formula & case & functional & remark & result \\
\hline
SiH4 adsorbed on Mo(110) precovered with 10.7 O per nm² & 1.12 nm² cell & rev-vdW-DF2 & an adsorbed state may be short-lived; it may split as it lands; the layer has a lower arrangement that the search missed & Bader charge on the adsorbate (net) 0.02 e; ΔΦ_ads -0.33 eV; ω_max of the adsorbate (harmonic) 2199 cm^-1 \\
PH adsorbed on Rh(211) & - & rev-vdW-DF2 & - & Bader charge on the adsorbate (net) 0.10 e; adsorption-induced work function shift Δφ for a surface area of 1.07 nm² per adsorbate -0.11 eV; ω_max of the adsorbate (harmonic) 2238 cm^-1 \\
NH2N(ads) on Cu(111) & - & rev-vdW-DF2 & - & Bader charge on the adsorbate (net) -0.46 e; adsorption-induced work function shift Δφ for a surface area of 0.9 nm² per adsorbate -0.83 eV; ω_max of the adsorbate (harmonic) 3458 cm^-1 \\
Ru(dmbd) adsorbed on Ru(0001) & dmbd: 2,3-dimethylbutadiene & rev-vdW-DF2 & - & Bader charge on the adsorbate (net) 0.15 e; adsorption-induced work function shift Δφ for a surface area of 1.02 nm² per adsorbate -1.06 eV; ω_max of the adsorbate (harmonic) 3116 cm^-1 \\
HNMe2 adsorbed on bare W(110) & coverage 0.88 per nm², intact & r2SCAN+rVV10 & - & Bader charge on the adsorbate (net, positive for electron loss) 0.02 e; change in work function on adsorption (ΔΦ) -0.98 eV \\
CH3C(CH3)NC adsorbed on NiSi(111) exposing both Ni and Si atoms & - & rev-vdW-DF2 & - & Bader charge on the adsorbate (net) -1.73 e; adsorption-induced work function shift Δφ for a surface area of 1.16 nm² per adsorbate -1.02 eV; ω_max of the adsorbate (harmonic) 3034 cm^-1 \\
hexafluorobutadiene adsorbed on fluorinated β-Ga2O3(010), with 2.9 terminal F and 8.7 bridging F per nm² & coverage 0.73 per nm², intact & r2SCAN+rVV10 & the surface is metastable, as it has a lower form & Bader charge on the adsorbate (net, positive for electron loss) 0.04 e; VL shift upon adsorption -0.75 eV \\
butanal adsorbed on hydroxylated monoclinic ZrO2(-111), with 4.5 bridging OH per nm² & coverage 0.75 per nm², intact & r2SCAN+rVV10 & a bond of the surface opens & Bader charge on the adsorbate (net, positive for electron loss) -0.12 e; VL shift upon adsorption -0.17 eV \\
MoO2Cl2 on the hydroxylated (001) facet of anatase-phase TiO2 carrying 4.7 terminal OH groups per nm² & coverage 0.78 per nm², intact & r2SCAN+rVV10 & distant slab atoms move, so it may depend on the cell's size; the real surface's reconstruction is left out & Bader charge on the adsorbate (net, positive for electron loss) -0.19 e; VL shift upon adsorption -0.03 eV \\
CH3CH(C)NCHCNCCH(ads) on Ni(111) & - & rev-vdW-DF2 & - & Bader charge on the adsorbate (net) -1.12 e; adsorption-induced work function shift Δφ for a surface area of 0.85 nm² per adsorbate -0.96 eV; ω_max of the adsorbate (harmonic) 3024 cm^-1 \\
H2 adsorbed on Al-terminated RuAl(100) precovered with 1.9 tmm per nm² & 1.07 nm² cell, tmm: trimethylenemethane & rev-vdW-DF2 & - & Bader charge on the adsorbate (net) -0.02 e; ΔΦ_ads -0.02 eV; ω_max of the adsorbate (harmonic) 4238 cm^-1 \\
CH4/Si(100)-(2×1)-F (one F bonded to each dimer atom) & coverage 0.85 per nm², intact & r2SCAN+rVV10 & - & Bader charge on the adsorbate (net, positive for electron loss) 0.02 e; VL shift upon adsorption -0.07 eV \\
H2 adsorbed on β-Si3N4(0001) with 6.0 NH2 and 6.0 NH per nm² & coverage 0.67 per nm², intact & r2SCAN+rVV10 & - & Bader charge on the adsorbate (net, positive for electron loss) -0.01 e; VL shift upon adsorption 0.02 eV \\
SiH2 adsorbed on the Si-terminated CoSi2(111) surface & - & rev-vdW-DF2 & - & Bader charge on the adsorbate (net) 0.15 e; adsorption-induced work function shift Δφ for a surface area of 1.12 nm² per adsorbate -0.17 eV; ω_max of the adsorbate (harmonic) 2127 cm^-1 \\
N(CH3)2 adsorbed on the Si-terminated NbSi2(10-12) surface & - & rev-vdW-DF2 & - & Bader charge on the adsorbate (net) -0.72 e; adsorption-induced work function shift Δφ for a surface area of 1.53 nm² per adsorbate -0.52 eV; ω_max of the adsorbate (harmonic) 3022 cm^-1 \\
HCl on amorphous SiO2 with 2.1 trimethylsiloxy (OSiMe3) and 2.1 OH groups per nm² & coverage 0.69 per nm², intact & r2SCAN+rVV10 & one small patch, and a learned potential made the glass; the surface is metastable, as it has a lower form & Bader charge on the adsorbate (net, positive for electron loss) -0.03 e; VL shift upon adsorption 0.17 eV \\
Mo(CH3NCH2) adsorbed on Si-terminated hexagonal MoSi2(10-11) & - & rev-vdW-DF2 & - & Bader charge on the adsorbate (net) -0.51 e; adsorption-induced work function shift Δφ for a surface area of 1.07 nm² per adsorbate -0.98 eV; ω_max of the adsorbate (harmonic) 2976 cm^-1 \\
atomic N adsorbed on hydroxylated bixbyite Y2O3(111), with 3.1 bridging OH per nm² & coverage 0.52 per nm² & r2SCAN+rVV10 & a bond of the surface opens & Bader charge on the adsorbate (net, positive for electron loss) -0.70 e; VL shift upon adsorption 0.07 eV; absolute Hirshfeld spin moment of the adsorbate 0.58 Bohr magnetons \\
NH2 adsorbed on fluorinated bixbyite In2O3(111), with 3.4 bridging F per nm² & coverage 0.56 per nm², intact & r2SCAN+rVV10 & - & Bader charge on the adsorbate (net, positive for electron loss) 0.03 e; VL shift upon adsorption -0.37 eV; absolute Hirshfeld spin moment of the adsorbate 0.87 Bohr magnetons \\
adsorption structure of Mo(C6H6)2 on bare, non-hydroxylated m-WO3(001) & coverage 0.92 per nm², intact & r2SCAN+rVV10 & the gap nearly closes, so it's sensitive to the cell and method & Bader charge on the adsorbate (net, positive for electron loss) 0.94 e; VL shift upon adsorption -3.39 eV; absolute Hirshfeld spin moment of the adsorbate 0.99 Bohr magnetons \\
surface-bound Ta atom on Si-terminated TaSi2(10-12) & - & rev-vdW-DF2 & - & Bader charge on the adsorbate (net) 0.60 e; adsorption-induced work function shift Δφ for a surface area of 1.53 nm² per adsorbate -0.37 eV; ω_max of the adsorbate (harmonic) 158 cm^-1 \\
SiCl4 on pristine rutile-type SnO2(110) & coverage 0.78 per nm², intact & r2SCAN+rVV10 & at best metastable, as a reacted form is lower in r2SCAN+rVV10 & Bader charge on the adsorbate (net, positive for electron loss) 0.10 e; VL shift upon adsorption -0.80 eV \\
CHNH2(ads) on HfSi(210) (Si-term., b < c < a) & - & rev-vdW-DF2 & - & Bader charge on the adsorbate (net) -1.15 e; adsorption-induced work function shift Δφ for a surface area of 1.07 nm² per adsorbate -0.67 eV; ω_max of the adsorbate (harmonic) 3416 cm^-1 \\
SiHF adsorbed on Ti5Si3(0001) exposing both Si and Ti atoms & - & rev-vdW-DF2 & the program warned about an electronic state & Bader charge on the adsorbate (net) -0.95 e; adsorption-induced work function shift Δφ for a surface area of 1.44 nm² per adsorbate 0.19 eV; ω_max of the adsorbate (harmonic) 1667 cm^-1 \\
Nb(110) with adsorbed AlCl3 and no other surface species or termination layer & coverage 0.81 per nm², intact & r2SCAN+rVV10 & at best metastable, as a reacted form is lower in r2SCAN+rVV10 & Bader charge on the adsorbate (net, positive for electron loss) -0.90 e; change in work function on adsorption (ΔΦ) -0.13 eV \\
H2(ads) on surface-fluorinated monoclinic-phase HfO2(-111) with 18.3 F per 100 Å² & coverage 0.76 per nm², intact & r2SCAN+rVV10 & the surface is metastable, as it has a lower form & Bader charge on the adsorbate (net, positive for electron loss) 0.01 e; VL shift upon adsorption -0.05 eV \\
TaNI3 on N-terminated ε-TaN(10-11) & - & rev-vdW-DF2 & some starts fell apart, so it may be short-lived & Bader charge on the adsorbate (net) -0.92 e; adsorption-induced work function shift Δφ for a surface area of 1.12 nm² per adsorbate 0.36 eV; ω_max of the adsorbate (harmonic) 727 cm^-1 \\
tBuCOOH adsorbed on bare TiN(100) & coverage 0.86 per nm², intact & r2SCAN+rVV10 & at best metastable, as a reacted form is lower in r2SCAN+rVV10 & Bader charge on the adsorbate (net, positive for electron loss) -0.44 e; change in work function on adsorption (ΔΦ) -0.02 eV \\
Al(C2H5)3I adsorbed on Al-terminated γ-TiAl(110) & - & rev-vdW-DF2 & - & Bader charge on the adsorbate (net) -0.84 e; adsorption-induced work function shift Δφ for a surface area of 1.37 nm² per adsorbate 0.35 eV; ω_max of the adsorbate (harmonic) 2991 cm^-1 \\
acetylacetone (enol) adsorbed on 4H-SiC(0001), with one OH on each top Si atom & coverage 1.02 per nm², intact & r2SCAN+rVV10 & an idealized termination & Bader charge on the adsorbate (net, positive for electron loss) 0.02 e; VL shift upon adsorption -0.43 eV \\
benzene adsorbed on amorphous Si2N2O with 1.7 NH2, 3.4 OH and 3.4 NH per nm² & coverage 0.85 per nm², intact & r2SCAN+rVV10 & one small patch, and a learned potential made the glass; the surface is metastable, as it has a lower form & Bader charge on the adsorbate (net, positive for electron loss) 0.02 e; VL shift upon adsorption -0.05 eV \\
Cu(dmap)2 adsorbed on Al-terminated θ-CuAl2(001) precovered with 1.6 dmap per nm² & 1.83 nm² cell, dmap: 1-dimethylamino-2-propoxide & rev-vdW-DF2 & the layer rearranges into a higher form than its reference, and a lower one may exist & Bader charge on the adsorbate (net) -2.08 e; ΔΦ_ads 0.37 eV; ω_max of the adsorbate (harmonic) 3055 cm^-1 \\